Computed values

| Formula | Space group | Theory | Remark | E_f [eV/atom] |
|---|---|---|---|---|
| Pd₂CuSn₂ | P-3m1, No. 164 | BEEF-vdW | - | -0.32 |
| AuSbS2 | Pm | r²SCAN+D3(BJ) | - | -0.08 |
| K4NiP2S8 | P-1 | WC | doubtful: it includes the strain energy of another functional's geometry | -0.85 |
| LaRh₂Cu₄ | I4/mmm, No. 139 | r²SCAN | - | -0.19 |
| VNb | Fd-3m | MACE-MPA-0 (machine-learned potential) | - | 0.10 |
| PbZrP₂O₈ | P-3m1, No. 164 | r²SCAN | - | -2.63 |
| BaTiN₂ | P4/nmm, No. 129 | optB88-vdW | - | -1.81 |
| LaAuAl₃ | I4mm, No. 107 | HSE06 | doubtful: it includes the strain energy of another functional's geometry | -0.74 |